Computed values

1. ZrTiSi2Ge2 (P2), Hf substituting for Zr (next to 6 Ge and 4 Si), 1 in 4: PBEsol near-Fermi-level density of states (DOS, window half-width ≈ 0.4 eV) 0.347 states/eV per atom
2. HfNbC2 (R-3m, #166), B replacing C (BC), 1 in every 14 substituted: PBEsol near-Fermi-level density of states (DOS, window half-width ≈ 0.4 eV) 0.302 states/eV per atom
3. WC-type NbN, vanadium replacing Nb, 1 in every 18 substituted: PBEsol near-Fermi-level density of states (DOS, window half-width ≈ 0.4 eV) 0.138 states/eV per atom
4. Si3C (P-4m2, #115), neutral missing C atom (VC), biaxial ε_∥ = +1.2% on (001), 32 atoms/cell: LAK near-Fermi-level density of states (DOS, window half-width ≈ 0.4 eV) 0.103 states/eV per atom
5. Nb2S3Se (P3m1, #156), Br replacing Se (BrSe), 1 in every 4 substituted: LDA near-Fermi-level density of states (DOS, window half-width ≈ 0.4 eV) 0.597 states/eV per atom
6. KAu5 (P6/mmm, #191), Sr replacing K (SrK), 1 in every 6 substituted: MS2 near-Fermi-level density of states (DOS, window half-width ≈ 0.4 eV) 0.246 states/eV per atom
7. Ti4Si3Ge (P2/m, #10), neutral missing Ti atom (VTi) (site 2 of 5), simulation box of 32 atoms: RPBE near-Fermi-level density of states (DOS, window half-width ≈ 0.4 eV) 0.664 states/eV per atom
8. Ni2AlAs (Pmn21, #31), Zn replacing Al (ZnAl), with 25% zinc and -0.8% equibiaxial strain parallel to (001) in the ordered crystal's frame: r2SCAN near-Fermi-level density of states (DOS, window half-width ≈ 0.4 eV) 0.350 states/eV per atom